{"compound": "Al5P3As2", "space_group": "I-4m2", "method": "r2SCAN", "lattice parameter a [Å]": 3.932, "cell length c [Å]": 27.76, "ρ [g/cc]": 2.923, "mean NN distance [Å]": 2.401, "shortest Al–neighbor distance in the first coordination shell [Å]": 2.384, "largest Al–ligand distance in the first coordination shell [Å]": 2.440}
{"compound": "cubic CoGaMnNb", "space_group": "No. 216", "method": "PBEsol", "enthalpy of formation [eV/atom]": -0.27}
{"compound": "monoclinic CdGe4Ni3S8", "space_group": "No. 6", "method": "PW91", "remark": "doubtful: it includes the strain energy of another functional's geometry", "enthalpy of formation [eV/atom]": -0.26}
{"compound": "cubic Ni3Pd", "space_group": "No. 225", "system": "2.5 GPa", "method": "PBEsol", "density of states N(E) averaged over approximately E_F ± 0.2 eV [states/eV per atom]": 1.607, "average Fermi velocity [10⁵ m/s]": 2.400, "spin polarisation in the vicinity of the Fermi level [%]": -54.58, "largest atomic spin magnetic moment [Bohr magnetons]": 0.620}
{"compound": "orthorhombic MoO9W2", "space_group": "No. 65", "system": "(001) biaxial strain, ε = +1%", "method": "MACE-MPA-0 (machine-learned potential)", "cell volume per atom [A^3/atom]": 15.9}
{"compound": "monoclinic N5Ti3Zr2", "space_group": "No. 12", "system": "[001] axis strained uniaxially by +1.2%", "method": "SevenNet-l3i5 (machine-learned potential)", "cell volume per atom [A^3/atom]": 10.8}
{"compound": "Li2SmNd", "space_group": "Fm-3m", "method": "PBEsol", "cell volume per atom [A^3/atom]": 28.0}
{"compound": "monoclinic N7Sc4Y3", "space_group": "No. 12", "method": "PBEsol", "cell volume per atom [A^3/atom]": 12.5}